{"compound": "amorphous Si3N4 with 4.3 NH2 and 4.3 NH per nm², carrying the product of N-H* + Ru(C6H6)(chd) → N-Ru(C6H6)(chd·H)*", "system": "H2 adsorbed, 1.16 nm² cell", "method": "rev-vdW-DF2//r2SCAN+rVV10", "remark": "not checked against measurements; one patch of a glass that a learned potential made; the precursor's own reaction is doubtful; the slab has a lower form", "molecular adsorption energy (negative if bound) [eV]": -0.14}
{"compound": "bare TiN(100)", "system": "butylamine adsorbed, 1.16 nm² cell", "method": "r2SCAN+rVV10", "remark": "not checked against measurements", "molecular adsorption energy (negative if bound) [eV]": -1.34}
{"compound": "a-TiO2 slab with 4.1 surface OH per nm²", "system": "HfCl4 adsorbed on a full inhibitor layer of ethanol (bound by EtOH + OH* → C2H5O* + H2O; 4.1 per nm²), 1.46 nm² cell", "method": "optB88-vdW//r2SCAN+rVV10", "remark": "not checked against measurements; includes a rearrangement of the surface; one patch of a glass that a learned potential made", "molecular adsorption energy (negative if bound) [eV]": -1.80}
{"compound": "bare Ru(0001)", "system": "isopropoxodimethylaluminium adsorbed on a full inhibitor layer of butanethiol (bound by BuSH → C4H9S* + ½ H2; 5.7 per nm²), less one molecule per cell,, 1.57 nm² cell", "method": "rev-vdW-DF2//r2SCAN+rVV10", "remark": "not checked against measurements", "molecular adsorption energy (negative if bound) [eV]": -0.50}